formula, symmetry, theory, mean atomic volume [Å3/atom]
Zn₄Mg₃Sr₂, Cmce, r²SCAN, 23.6
Mo₅Nb₆Si, Immm, r²SCAN, 16.5